Computed values

crystal & symmetry & system & theory & theoretical band-gap energy [eV] \\
\hline
tetragonal C₂Ge₂NbSi₃ & P4̄m2 & - & HSE06 & 0.00 \\
monoclinic Se₂SnTe₂Zr & Cm & under biaxial strain of -3.6% in the (100) plane, other dimensions fixed & HSE06+D3(BJ) & 0.00 \\